First-principles data

Within DFT-r2SCAN, monoclinic LaBa$_3$O$_4$ (C2/m, No. 12) is found to have a volume per atom of 20.2 Å3/atom.